Computed values

r2SCAN+rVV10 gives Ba2AuSb3 in Fmmm a density of states at the Fermi level with spin-orbit coupling of 0.31 per eV per atom.
r²SCAN predicts that Rb3GaF6 in P-1 has a C45 of 6.2 GPa, a C46 of 1.0 GPa and a C56 of 6.8 GPa.
r²SCAN predicts that Ag3Au3Sn2 in C2/m has an interband contribution to ε2 at 0.5 eV of 92, an interband contribution to ε2 at 0.75 eV of 56, an interband contribution to ε2 at 1 eV of 37, an interband contribution to ε2 at 1.25 eV of 33, an interband contribution to ε2 at 1.5 eV of 26 and an interband contribution to ε2 at 2 eV of 19.
r²SCAN predicts that NbNi4Al3 in R-3m has a Nb-4d N(EF) per eV per Nb atom of 1.23, a Ni-3d N(EF) per eV per Ni atom of 0.56 and an Al-3p N(EF) per eV per Al atom of 0.24.
r²SCAN gives Ca2MgIn6 in P-3m1 a ρλ figure of merit along the worst transport axis of 26.6 ×10⁻¹⁶ Ω m².
r²SCAN predicts that Ti4Rh5Al in P4/mmm has an average interband contribution to Im(ε) in the 800–2500 nm range of 34.
r²SCAN gives Li2TaNbO6 in P4mm a hydrostatic pressure coefficient of the energy gap of -3.1 meV/GPa, a calculated bandgap volume deformation potential αV of 0.41 eV, a calculated change in the smallest direct energy gap per unit volumetric strain of 0.18 eV and a hydrostatic bulk modulus of 130 GPa.
r2SCAN+U gives AcMn3Cr4O12 in Im-3 a highest-frequency O NQR line of 1.12 MHz.
r²SCAN predicts that Ti2MnPd9 in P4/mmm has a minimum Ti–Pd interatomic distance of 2.69 Å, a nearest-neighbour spacing d(Pd–Pd) of 2.74 Å and a minimum Mn–Pd interatomic distance of 2.75 Å.
r²SCAN gives NdAgP4O12 in P21/c an electron effective mass for density of states calculations of 0.62 m_e, an effective DOS Nc (T = 300 K) of 1.2e+19 cm⁻³, a splitting between the lowest and second-lowest conduction bands of 0.46 eV, a hole density-of-states effective mass of 22 m_e, a 300 K effective density of valence-band states NV of 2.6e+21 cm⁻³ and a splitting of the top two valence bands of 0.00 eV.
r²SCAN gives Ba2Pd6CuSi in C2/m an E_f of -0.54 eV/atom.
r2SCAN+SOC predicts that C10H8O4 in C2/c has a valence-band spin splitting of 0.00 meV, a coefficient α of the SOC-induced valence-band spin splitting of 0.00 eV Å, a magnitude of the conduction-band spin splitting of 0.00 meV and a spin-splitting coefficient α for conduction electrons of 0.00 eV Å.
r²SCAN predicts that CaAu2Ga2 in P4/nmm has a C11 of 116 GPa, a C12 of 53.5 GPa, a C13 of 77.7 GPa, a C33 of 128 GPa, a C44 of 25.4 GPa and a C66 of 18.0 GPa.
r²SCAN predicts that PtCu3Au2 in Cmmm has a minimum Pt–Cu interatomic distance of 2.61 Å and a minimum Cu–Au interatomic distance of 2.64 Å.
r²SCAN gives Cu2InGa2 in P63/mmc a cell volume per atom of 17.0 Å³ per atom.
r²SCAN gives Au3Zn in I4/mmm (remark: metallic, and in good metals electrons carry most of the heat) a ratio of bulk to shear moduli (K/G) of 5.04, a P-wave velocity VP of 3.36 km s⁻¹, a transverse wave speed cT of 1.33 km s⁻¹, a mean acoustic wave velocity of 1.51 km s⁻¹, a Debye temperature (ΘD) of 176 K and a κph,min of 0.51 W/mK.